Task: estimate the r2SCAN+rVV10 result for In$_{2}$SnTe$_{4}$ in R-3m.
Answer: density of states within about 0.2 eV of the Fermi energy 0.283 states/eV per atom